{"formula": "Cu2Al2Se3S", "sg": "C2, no. 5", "xc": "DFT-HSE06", "formation enthalpy [eV per atom]": -0.85}
{"formula": "MnSn3O8", "sg": "Cmmm, no. 65", "xc": "r2SCAN+rVV10", "formation enthalpy [eV per atom]": -1.95}
{"formula": "HgZn3Ga2Al2As4S4", "sg": "P1", "xc": "DFT-r2SCAN", "formation enthalpy [eV per atom]": -0.66}
{"formula": "LuYO2", "sg": "R-3m, no. 166", "xc": "DFT-r2SCAN", "formation enthalpy [eV per atom]": -3.16}
{"formula": "TaIr4Si", "sg": "P21/m, no. 11", "xc": "DFT-r2SCAN", "formation enthalpy [eV per atom]": -0.64}
{"formula": "Mn11ScGe11O33(BO3)", "sg": "P1", "xc": "DFT-HSE06", "formation enthalpy [eV per atom]": -1.94}
{"formula": "VPtB3", "sg": "Cmcm, no. 63", "xc": "DFT-PBEsol", "formation enthalpy [eV per atom]": -0.40}
{"formula": "BaTi10Tc8Ge2", "sg": "P4/nmm, no. 129", "xc": "DFT-r2SCAN", "formation enthalpy [eV per atom]": -0.57}
{"formula": "W4Pt2C3", "sg": "P63/mmc, no. 194", "xc": "DFT-r2SCAN", "formation enthalpy [eV per atom]": -0.18}
{"formula": "Ca8Mn15SiBP15", "sg": "P1, no. 1", "xc": "DFT-r2SCAN", "formation enthalpy [eV per atom]": -0.87}
{"formula": "Rh7AsP3", "sg": "R3m", "xc": "DFT-r2SCAN", "formation enthalpy [eV per atom]": -0.73}
{"formula": "Li18Cd11Sn9SbHS39", "sg": "P1", "xc": "DFT-r2SCAN", "formation enthalpy [eV per atom]": -0.95}
{"formula": "Ta2WSn", "sg": "P4/nmm", "xc": "DFT-r2SCAN", "formation enthalpy [eV per atom]": 0.06}
{"formula": "Li2V6C11", "sg": "Fmmm, no. 69", "xc": "DFT-r2SCAN", "formation enthalpy [eV per atom]": -0.29}
{"formula": "Sr2Zr3N5", "sg": "P21/m, no. 11", "xc": "DFT-r2SCAN", "formation enthalpy [eV per atom]": -1.62}
{"formula": "Ni3Ga4Ge3", "sg": "Im-3m", "xc": "DFT-r2SCAN", "formation enthalpy [eV per atom]": -0.10}
{"formula": "Pm2Cd3F12", "sg": "P-3, no. 147", "xc": "r2SCAN+rVV10", "formation enthalpy [eV per atom]": -3.46}
{"formula": "Ti4SiN2", "sg": "Cmcm, no. 63", "xc": "DFT-r2SCAN", "formation enthalpy [eV per atom]": -1.44}
{"formula": "Zn2Be8PoTe9", "sg": "Cm, no. 8", "xc": "r2SCAN+rVV10", "formation enthalpy [eV per atom]": -0.43}
{"formula": "TaNbV25N27", "sg": "P-6m2, no. 187", "xc": "DFT-r2SCAN", "formation enthalpy [eV per atom]": -1.34}
{"formula": "BaAc2SbTe2", "sg": "P-3m1, no. 164", "xc": "r2SCAN+rVV10", "formation enthalpy [eV per atom]": -1.83}
{"formula": "SrNb2O6", "sg": "P-31m, no. 162", "xc": "DFT-r2SCAN", "formation enthalpy [eV per atom]": -3.10}
{"formula": "As7Cl3", "sg": "P-3, no. 147", "xc": "r2SCAN+rVV10", "formation enthalpy [eV per atom]": -0.34}
{"formula": "Mg2CdO3", "sg": "C2/m, no. 12", "xc": "r2SCAN+rVV10", "formation enthalpy [eV per atom]": -2.38}
{"formula": "CuAlTe2", "sg": "P21/c, no. 14", "xc": "r2SCAN+rVV10", "formation enthalpy [eV per atom]": -0.38}
{"formula": "YGaSn2", "sg": "Pmma, no. 51", "case": "nonmagnetic calculation", "xc": "DFT-r2SCAN", "formation enthalpy [eV per atom]": -0.28}
{"formula": "full-Heusler Rh2MnGe", "xc": "DFT-r2SCAN", "formation enthalpy [eV per atom]": -0.59}
{"formula": "LiCuZnGeS4", "sg": "I-4, no. 82", "xc": "DFT-HSE06", "formation enthalpy [eV per atom]": -0.80}
{"formula": "AgCd2InS4", "sg": "Pmn21, no. 31", "xc": "r2SCAN+rVV10", "formation enthalpy [eV per atom]": -0.67}
{"formula": "Lu2S3", "sg": "Ia-3", "xc": "DFT-r2SCAN", "formation enthalpy [eV per atom]": -2.32}
{"formula": "ZnNiO3", "sg": "R-3, no. 148", "xc": "r2SCAN+rVV10", "formation enthalpy [eV per atom]": -1.25}
{"formula": "HgBeTe2", "sg": "I-42d, no. 122", "xc": "r2SCAN+rVV10", "formation enthalpy [eV per atom]": -0.30}